DFT results

- Hf<sub>4</sub>ZrSe<sub>8</sub>Te<sub>2</sub> in Cm, nanosheet, thickness of 2 layers: HSE06+D3(BJ) calculated band gap 0.44 eV
- Ba<sub>2</sub>Ag<sub>6</sub>In in P-3m1: mBEEF calculated band gap 0.00 eV
- Ca<sub>6</sub>O<sub>5</sub>F(0 1 0) surface in C2/m, film 15.2 angstroms in thickness: HISS calculated band gap 0.00 eV
- Ba<sub>2</sub>CoB<sub>2</sub>O<sub>6</sub>(0 1 0) surface in C2/m, film 7.9 angstroms in thickness: r2SCAN (remark: not the ground state) calculated band gap 1.51 eV